First-principles data

crystal & space group & case & method & remark & substitution energy E$_{sub}$ [eV] \\
\hline
Mg4STe3 & Pmn21 & Se substituting for S, 1 in 4 & DFT-LDA & doubtful: it includes the strain energy of another functional's geometry & 0.51 \\
scheelite-type yttrium vanadate & - & vanadium-site In, substitution level 1/4 & r2SCAN meta-GGA & - & 7.88 \\
ZnInGeAs$_3$ & Cm & Zn-site Cu, substitution level 1/6 & MACE-MPA-0 (machine-learned potential) & - & 0.60 \\
AuF2 & Cmce & Zn substituting for Au, 1 in 8 & vdW-DF & - & -4.18 \\
Sc$_5$Pt$_4$Zn & P4/mmm & Pt-site Pd (next to 5 Pt, 8 Sc and 1 Zn), substitution level 1/16 & MACE-MPA-0 (machine-learned potential) & - & 0.61 \\
Ca$_2$AgO$_6$I & R3 & Ag-site Pd, substitution level 1/4 & WC & doubtful: it includes the strain energy of another functional's geometry & 1.09 \\
Zr$_4$ZnN$_3$ & P6$_3$/mmc & Zn-site Ni, substitution level 1/6 & r2SCAN+rVV10 & - & 0.80 \\
Y$_3$Zr$_3$TaN$_8$ & R$\bar{3}$m & Zr-site Hf, substitution level 1/12 & DFT (PBEsol) & doubtful: two programs disagree under PBEsol & -0.07 \\
HfCo$_4$Ge$_6$ & I$\bar{4}$2m & Ge-site Sb (site 1 of 2), substitution level 1/18 & GAM & doubtful: it includes the strain energy of another functional's geometry & 1.15 \\
Pt$_5$Al$_3$ & Pbam & Pt-site Ni (next to 5 Al and 7 Pt), substitution level 1/20 & optB88-vdW & doubtful: it includes the strain energy of another functional's geometry & 0.45 \\
Cu2ZnSnS4 & I-4 & Ta substituting for Zn, 1 in 5 & r2SCAN meta-GGA & - & 1.72 \\
titanium(II) telluride & Pnma & Te-site P, substitution level 1/16 & HSE06 hybrid DFT & doubtful: it includes the strain energy of another functional's geometry & -0.36 \\
TiTa2NbC4 & P4mm & Sc substituting for Ta (site 1 of 2), 1 in 8 & HSE06 hybrid DFT & doubtful & -0.53 \\
Y$_{12}$In$_3$Al & P4/mmm & In-site Tl (site 2 of 2), substitution level 1/6 & PET-OMat-S (machine-learned potential) & - & 0.33 \\
Cs4Au3Ag & Pmm2 & Pd substituting for Ag, 1 in 4 & r2SCAN meta-GGA & - & 0.35 \\
Ta4MoS3Se7 & Cm & Cl substituting for S (site 1 of 3), 1 in 9 & vdW-DF-cx & doubtful: it includes the strain energy of another functional's geometry & -0.63 \\
NaCl-type indium monophosphide & - & In-site Zr, substitution level 1/16 & HSE06 hybrid DFT & doubtful: it includes the strain energy of another functional's geometry & -2.53 \\
Hf5Si4 & P41212 & Zr substituting for Hf (6-fold site), 1 in 20 & optPBE-vdW & doubtful: it includes the strain energy of another functional's geometry & -0.15 \\
Ag$_5$Bi$_2$O$_6$ & P$\bar{3}$1m & Ag-site Cu (3-fold site), substitution level 1/15 & vdW-DF2 & doubtful: it includes the strain energy of another functional's geometry & -0.45 \\
AgHg$_2$BSe$_4$ & I$\bar{4}$ & Ag-site Au, substitution level 1/4 & r2SCAN+D3(BJ) & doubtful: it includes the strain energy of another functional's geometry & 0.58 \\
CaRu$_6$P$_4$ & P$\bar{6}$m2 & P-site Se (9-fold site), substitution level 1/12 & optB88-vdW & doubtful: it includes the strain energy of another functional's geometry & 2.53 \\
VNbO$_4$ & P2/c & O-site S (next to 2 Nb and 1 V), substitution level 1/16 & HSE06 hybrid DFT & - & 4.16 \\
Y$_2$GeCl$_2$ & - & Cl-site S in a sheet, substitution level 1/14 & PET-MAD-S 1.6 (machine-learned potential) & - & 0.77 \\
Sr$_6$TaO$_8$ & Fm$\bar{3}$m & Sr-site Na, substitution level 1/12 & r2SCAN meta-GGA & - & 0.07 \\